Computed values

[DD-r2SCAN] zinc-blende GaP, substitutional Cu on the Ga site (Cu_Ga), energetically preferred configuration in each charge state (remark: not checked against measurements): triply degenerate eigenvalue of the elastic dipole tensor (q = -2, EF = Ev, > 0 for dilatation of the crystal) = -2.8 eV
[r2SCAN+rVV10] amorphous Al2O3 surface bearing 7.2 OH groups per nm², reaction CH3S* + H2 → MeSH + H* at a full inhibitor layer of methanethiol (bound by MeSH + OH* → CH3S* + H2O; 4.5 per nm²), 1.11 nm² of surface per supercell (remark: one patch of a glass that a learned potential made; the slab has a lower form): dTS(H–S) of the bond formed in the reaction = 1.61 Å, dTS(H–Al) of the bond formed in the reaction = 1.73 Å, transition-state distance of the cleaved H-H bond = 1.03 Å, dTS(S–Al) of the bond cleaved in the reaction = 2.86 Å, minimum possible magnitude of the transition state's imaginary frequency = 531 cm^-1, ZPE contribution to the energy of the transition state measured from the separated reactants = 0.09 eV
[ωB97M-V//r2SCAN+rVV10] AlN(0001), with three F for every four top Al atoms, reaction AlCl* + F* + SiCl4(g) → AlCl2* + SiFCl3(g) at a top Al atom (originally bonded to 3 N and 3 F), periodic surface cell, 1.33 nm² in area (remark: not checked against measurements; the polar slab has an unscreened field): ΔE_uptake of the ligand = -0.58 eV
[detailed balance with unit sticking on optB88-vdW//rev-vdW-DF2] SiBr2 adsorbed on Si-terminated tetragonal WSi2(112) (remark: the same calculation in rev-vdW-DF2 missed its lab check on binding energies): log10(k_des/s⁻¹) at 200 °C = -5.8, log10(k_des/s⁻¹) at 300 °C = -1.8, log10(k_des/s⁻¹) at 400 °C = 1.0
[RPBE//rev-vdW-DF2] the reaction TiCpCl3* → TiCpCl2* + Cl* on Si-terminated TiSi(210) (axes b < c < a) (remark: this method puts whole depositions too far uphill): ΔE of reaction with adsorbates at infinite separation = -0.53 eV
[HSE06] O vacancy near the nitrided SiO2/4H-SiC interface (polar faces), nitrided SiO2/4H-SiC(0001) interface 1 (Si face), 2.0 Å into the a-SiO2, site coordinated by 2 Si (remark: one site in one model; shallow levels aren't counted; probably a metastable form): q(EF = E_VBM), 4H-SiC = 2 e
[HSE06] Ge DB with Ge_2O backbonding near the HfO2/Ge(001) interface, 0.3 Å from the bottom HfO2/Ge(001) interface (interface 2), on the Ge side (remark: one site in one model; this method failed its lab check on Si and SiC): disproportionation energy U_eff for 2 D^q → D^(q+1) + D^(q−1), q = 0 = 0.29 eV
[LAK on r2SCAN geometries] amorphous oxide with a metal composition of In:Ga:Zn = 3:1:1, Ga atom (bonded to 5 O; to 4 O without the defect; 3.50 Å from the defect) at interstitial H (charge -1; as a hydroxyl; nearest metals In at 2.7 Å, In at 2.8 Å, In at 2.9 Å, In at 3.0 Å and Zn at 3.1 Å) (remark: such values missed their lab check; a learned potential made the glass; metals trap two of the electrons, and in HSE06 such forms are almost never as stable as charge +1; includes a lasting rearrangement of the glass): ⁷¹Ga quadrupole coupling constant (C_Q) = 20.9 MHz
[rev-vdW-DF2] cyclo[CH2CH2CH2CH2CH2] adsorbed on Si-terminated NbSi2(10-12) (remark: this method missed its lab check): adsorption energy ΔE_ads (exothermic negative) = -0.43 eV, E_form using CH4 gas and H2 gas as references = 3.02 eV
[HSE06] Hf1 O2 (space group P42/nmc), Fe at an interstitial site (Fe_i): nearest-neighbour Fe–O distance, charge state +6 = 1.76 Å, nearest-neighbour Fe–O distance, charge state +3 = 1.86 Å, nearest-neighbour Fe–O distance, charge state +2 = 1.97 Å, nearest-neighbour Fe–O distance, charge state +1 = 2.11 Å, nearest-neighbour Fe–O distance, charge state 0 = 2.10 Å
[r2SCAN] H-occupied O vacancy in amorphous Ga-Zn oxide with Ga:Zn = 1:1, +1 charge state, H–Ga and H–Zn bond lengths 1.60 and 1.73 Å, shortest H···O distance 2.68 Å (remark: a learned potential made the glass; this method's wavenumbers just missed their lab check): highest harmonic vibrational frequency of H = 1855 cm^-1, Bader charge on H = -0.42 e
[RPBE//r2SCAN+rVV10] 2×1-reconstructed Si(001), otherwise H-terminated, reaction SnCl4(g) → SnCl3* + Cl* (dissociative adsorption) at the two atoms of one dimer (bare Si and bare Si), slab model with a 2.36 nm² lateral cell (remark: not checked against measurements): reaction energy with the separated reactants as the zero of energy, to the product = -2.22 eV
[r2SCAN-D4//ωB97X-D3(BJ)] gas-phase dissociative electron attachment e⁻ + i-C3F7CN → CF3CF(CF2)CN⁻ (much stretched) + F, parent molecule: heptafluoroisobutyronitrile (remark: not checked against measurements): thermodynamic threshold (T = 0 K) = 2.37 eV
[LAK on r2SCAN geometries] InGaZnO4 in a low-density amorphous state at 4.75 g/cm³, O atom (bonded to 1 In, 1 Ga and 2 Zn; 3.89 Å from the defect) at interstitial H (charge -1; as H on metal; nearest metals Ga at 1.6 Å, Ga at 3.3 Å, Zn at 3.5 Å, Zn at 3.5 Å and Ga at 3.6 Å) (remark: such values missed their lab check; a learned potential made the glass; usually not the lowest form at this charge; includes a lasting rearrangement of the glass): ¹⁷O C_Q = -2.23 MHz
[binary-encounter-Bethe (BEB) theory on Hartree-Fock orbitals with an ωB97M-V threshold] gaseous TiF(OH)3, name: fluorotrihydroxotitanium (remark: not checked against measurements; Hartree-Fock's electronic state may differ from DFT's): electron-impact total ionization cross section (TICS) at 15 eV = 0.252 Å², electron-impact total ionization cross section (TICS) at 20 eV = 1.66 Å², electron-impact total ionization cross section (TICS) at 30 eV = 4.48 Å², electron-impact total ionization cross section (TICS) at 50 eV = 7.31 Å², electron-impact total ionization cross section (TICS) at 70 eV = 8.45 Å², electron-impact total ionization cross section (TICS) at 100 eV = 8.91 Å²
[HISS] interstitial O near the interface of amorphous SiO2 on amorphous InGaZnO4, 1.7 Å into the amorphous InGaZnO4 from interface 2, bonded to 1 O at charge +2, bonded to 1 Ga + 1 In + 1 Zn at charge -2 (remark: one site in one model; a metastable level in HSE06; the glass itself may hold the carrier; not converged with the cell's size; the same calculation in HSE06 missed its lab check): trap energy ET − EV for the 0/-1 transition, with respect to the a-InGaZnO4 valence band = 3.39 eV
[DD-RSH-CAM] monoclinic ZrO2, Cr at an interstitial site (Cr_i) (remark: a lower state may be missing; less sure for a partly filled d or f shell; this method missed its lab check): transition level ε(4+/3+) measured from the VBM = 0.84 eV, transition level ε(4+/3+) measured down from the CBM = 5.44 eV, transition level ε(3+/2+) measured from the VBM = 2.81 eV, transition level ε(3+/2+) measured down from the CBM = 3.47 eV, transition level ε(2+/1+) measured from the VBM = 4.83 eV, transition level ε(2+/1+) measured down from the CBM = 1.46 eV
[rev-vdW-DF2] adsorbed CH3C(CH3)N on Mo(110): shortest C–Mo bond length between adsorbate and surface = 2.30 Å, shortest N–Mo bond length between adsorbate and surface = 2.06 Å, intramolecular C–C bond length of the adsorbed species = 1.51 Å, carbon–nitrogen bond length in the adsorbate = 1.39 Å
[RPBE] Ge dangling bond with two Ge and one Si back-bond near the SiO2/Si0.25Ge0.75(001) interface, the Si0.25Ge0.75 relaxed, 0.5 Å into the Si0.25Ge0.75 from interface 2, total charge 0, reaction: Ge• + H2 → Ge-H + H (remark: one path at one site in one model; the released atom ends up bonded, not free; the same calculation in HSE06 missed its lab check): energy of the transition state with respect to the neutral dangling bond plus free H2 = 1.16 eV, final-state energy relative to the isolated neutral dangling bond and gas-phase H2 = 0.41 eV, ΔE(∞), reactants and products each at infinite separation = 1.52 eV
[LDA] parallel bilayer of MgCl2 on H-MoTe2 in AbA BcA stacking, stacking listed bottom to top, anions in uppercase, layers strained to a common in-plane lattice constant (remark: not checked against measurements): spacing of the atomic planes bounding the van der Waals gap = 3.303 Å, electrostatic potential jump from the vacuum below to the vacuum above = 182.4 mV, interlayer shear frequency ωS in the rigid-layer model = 17.7 cm^-1, interlayer breathing frequency ωLB in the rigid-layer model = 33.9 cm^-1
[HSE06] Hg (space group P6/mmm), r2SCAN-relaxed structure (remark: the lattice has imaginary phonons at 295 K in one or more functionals): ρ₀λ product along a (constant mean free path approximation) = 24.0 ×10⁻¹⁶ Ω m², product of bulk resistivity and electron mean free path for current along c, with constant mean free path = 34.7 ×10⁻¹⁶ Ω m², ρ×λ figure of merit (constant mean free path, from the isotropic average of the conductivity tensor) = 26.8 ×10⁻¹⁶ Ω m²
[ωB97M-V//ωB97X-D3(BJ)] gas-phase dissociation Ge(OH)(acac)⁻ → Ge(acac) + OH⁻, acac: acetylacetonato (remark: not checked against measurements): fragmentation energy at 0 K = 3.35 eV
[scalar-relativistic ωB97M-V] Li + Hg system (two neutral atoms in free space), collision: head-on, energy: CM frame, electronic state: lowest found (remark: not checked against measurements): turning-point distance for a collision energy of 1 eV = 2.006 Å, turning-point distance for a collision energy of 3 eV = 1.713 Å, turning-point distance for a collision energy of 10 eV = 1.358 Å, turning-point distance for a collision energy of 30 eV = 1.064 Å, turning-point distance for a collision energy of 100 eV = 0.780 Å, turning-point distance for a collision energy of 300 eV = 0.554 Å
[transition-state theory on optB88-vdW//r2SCAN+rVV10] Cu (111), bare, RuO4 adsorbed on a full inhibitor layer of hexafluoroacetylacetone (enol) (bound by Hhfac → C5HO2F6* + ½ H2; 2.7 per nm²), 1.48 nm² of surface per supercell (remark: not checked against measurements; the inhibitors move aside, over an unknown barrier; with estimated vibrations): Arrhenius activation energy of molecular desorption at 250 °C = 2.65 eV, log10 of the molecular desorption rate constant in s⁻¹ at 150 °C = -14.5, log10 of the molecular desorption rate constant in s⁻¹ at 250 °C = -8.5, log10 of the molecular desorption rate constant in s⁻¹ at 350 °C = -4.4